First-principles data

Calculations on SrSc2B2O7 [R32] with DFT (LDA) yield an average electron effective mass of 0.57 m0.

Calculations on SbTaO4 [Cmmm] with DFT-r2SCAN yield an average electron effective mass of 0.45 m0.

Calculations on cubic caesium antimonide [Fm-3m] (uniaxial [110] strain of -3%) with DFT-PBEsol yield an average electron effective mass of 0.14 m0.

With PW91, we obtain for rutile titania (at p = 6 GPa) (remark: doubtful) an average electron effective mass of 0.85 m0. Experiment gives TiO2 (anatase, I41/amd) at ambient pressure an electron mass of 1 m_e (smallest effective mass, slightly oxygen-deficient).

With DFT-PBEsol, we obtain for Nb3N5 [Cmcm] an average electron effective mass of 0.36 m0.

Calculations on lutetium pyrosilicate [C2/m] (biaxially strained by +2% in the (001) plane) with optB88-vdW yield an average electron effective mass of 0.49 m0.

With DFT-PBEsol, we obtain for Sc5AlN6 [P-6m2] an average electron effective mass of 0.42 m0.

With DFT-PBEsol, we obtain for CrSeO4 [C2/c] an average electron effective mass of 0.73 m0.

With DFT-PBEsol, we obtain for magnesium germanium nitride [P21/c] an average electron effective mass of 0.25 m0.

With GFN1-xTB (tight binding), we obtain for Mo4SSe7 [P3m1] (biaxially strained by -0.5% in the (0001) plane) (remark: doubtful: it relaxed to a cell whose proportions differ from the given one's by over 8%) an average electron effective mass of 0.90 m0.

Calculations on tantala [Cmmm] (uniaxial [100] strain of -1.5%) with PW91 (remark: doubtful) yield an average electron effective mass of 0.41 m0.

With DFT-PBEsol, we obtain for SrCu2S2 [I4/mmm] an average electron effective mass of 0.26 m0.

With DFT-PBEsol, we obtain for InAlN2 [P3m1] (uniaxial strain ∥ [1-100]: +2.25%, transverse dimensions constant) an average electron effective mass of 0.14 m0.

With DFT-PBE, we obtain for SnSiO4 [P-421m] (+1.5% biaxial strain in the (001) plane) an average electron effective mass of 0.26 m0.

Calculations on Ti2Si3C5 [P3m1] (in the Hf2Si3C5 lattice) with DFT-PBEsol (remark: doubtful) yield an average electron effective mass of 0.91 m0.

Calculations on NaBr [Pm-3m] (on the lattice of NaCl) with DFT (LDA) yield an average electron effective mass of 0.26 m0.